1. tetragonal (P42/nmc) HfO2 with Lu on 6.25% of the cation sites and compensating vacancies on 1.56% of the O sites, stress-free, one quasi-random Hf30Lu2O63 cell: LDA (remark: the same calculation in r2SCAN+rVV10 missed its lab check; functionals disagree widely) orientationally averaged static dielectric constant, clamped cell 43.0, smallest principal component of the clamped static dielectric tensor 20.8, intermediate principal component of the static permittivity tensor (clamped) 52.2, largest principal low-frequency dielectric constant, clamped (fixed strain) 56.0